Simulation summary

With LAK on r2SCAN geometries, we obtain for a Zn atom (bonded to 4 O at 1.96 to 2.12 Å) in a-InGaZnO4 (low density, 5.24 g/cc) (defect-free, melt-quenched sample 6) (remark: such values missed their lab check; a learned potential made the glass) a ⁶⁷Zn C_Q of 10.6 MHz.

With r2SCAN+rVV10//rev-vdW-DF2, we obtain for the reaction PhEt* + O* → cyclo[C(CHCH3)CHCHCHCHCH]* + OH* on Mo(111) (PhEt: ethylbenzene) (remark: the same calculation in rev-vdW-DF2 missed its lab check) an ETS − EIS, with the reactants adsorbed separately as the initial state of 0.75 eV.